Simulation summary

According to r2SCAN+rVV10, the reaction Si-N + HF → Si-F + H-N of one molecule with one Si-N bond in silicon-rich hydrogenated amorphous silicon nitride (SiN:H) with 13% H (modelled as Si52N56H16) (at one 1.75 Å bond picked for a low transition state, with the attacked Si bonded to 3 N and 1 Si, and the leaving N to 3 Si at angles of 113° and 116° to the bond) (remark: the glass is a bond-switching model; rough, as the saddle's unstable mode wasn't resolved; the attacked bond doesn't fully break) has a zero-point correction to the transition-state energy (relative to the free gas and the empty glass) of -0.01 eV. According to LAK on r2SCAN geometries, a Ga atom (bonded to 4 O at 1.81 to 1.90 Å) (the lower in coupling of 2 such) in a-InGaZnO (In:Ga:Zn = 2:2:1) (quenched sample no. 3, free of defects) (remark: such values missed their lab check; a learned potential made the glass) has a quadrupole coupling C_Q of ⁷¹Ga of 16.7 MHz. At the harmonic transition-state theory on rev-vdW-DF2 level, the dissociation of adsorbed SiHN(CH₃)₂ to adsorbed N(CH₃)₂ and SiH on Si-terminated HfSi(210) (lattice constants b < c < a) (remark: this method missed its lab check on barriers) shows a log10 of the forward rate constant in s⁻¹ (200 °C) of 3.5, a log10 of the forward rate constant in s⁻¹ (300 °C) of 5.2, a log10 of the forward rate constant in s⁻¹ (400 °C) of 6.4 and a log10 of the backward rate constant in s⁻¹ (300 °C, per site at unit coverages) of 9.3. At the DFT-r2SCAN level, an O atom (bonded to 2 In and 1 Ga; 3.75 Å from the defect) at an O vacancy holding two H (charge +2; as one H on metal and a hydroxyl; the missing O was bonded to 1 In and 2 Ga; nearest metals Ga at 1.8 Å, In at 2.1 Å, Ga at 2.2 Å, In at 3.3 Å and Ga at 3.6 Å) in amorphous In-Ga-O with In:Ga = 1:2 (remark: not checked against measurements; a learned potential made the glass; the structure isn't a minimum in HSE06; without the cell's charged background, about 0.2 eV higher per unit of positive charge; with the core hole its sign may differ) shows an initial-state O 1s binding-energy shift (relative to its element's mean in the defect-free film) of -0.33 eV and an initial-state O 1s binding-energy shift (relative to the same atom without the defect) of 0.11 eV.